First-principles data

crystal	space group	functional	energy of formation [eV/atom]	expt.
PrPt3In5	Amm2, #38	r2SCAN	-0.66	-
Li5GeN3	Cc	r2SCAN	-0.62	-
InSnCl3	P6_3mc, #186	r2SCAN	-1.02	-
BaNH	Pnma	r2SCAN	-0.73	BaNH (Fm-3m): formation enthalpy = -225 kJ/mol, or -0.777 eV/atom (298 K)